Computed values

cubic scandium monoselenide (100)/orthorhombic germanium selenide (100) | r2SCAN+rVV10 (remark: this method failed a lab check: work of separation) | work of separation: 0.50 J/m²
zirconium nitride iodide/molybdenum diselenide bilayer | r2SCAN+rVV10 with HSE06 band edges | electron barrier from the lower sheet into the upper: -0.402 eV
D019 trititanium aluminide (0001)/matlockite-type lead fluorobromide (001) | r2SCAN+rVV10 | shortest distance across: 2.58 Å | interface dipole: -0.63 eV
CoTa on amorphous ZrO2 | r2SCAN with HSE06 band edges (remark: a learned potential made the glass; doubtful) | hole barrier: 3.896 eV
pentaniobium trisilicide on 3C-SiC (110) | r2SCAN with HSE06 band edges (remark: this method failed its lab check) | electron barrier: 0.42 eV | hole barrier: 1.80 eV
Pnnm OsAs2(010) on R-3 In6WO12(11-20) | r2SCAN+rVV10 with HSE06 band edges | valence offset (film less substrate): 1.37 eV | conduction offset (film less substrate): -1.10 eV
YRh on 3C-SiC (100) | r2SCAN with HSE06 band edges (remark: this method failed its lab check) | electron barrier: 0.77 eV | hole barrier: 1.45 eV
P63/mmc Hf(0001) on P63/mmc Na3Sb(0001) | r2SCAN+rVV10 | shortest distance across: 2.93 Å | interface dipole: 2.69 eV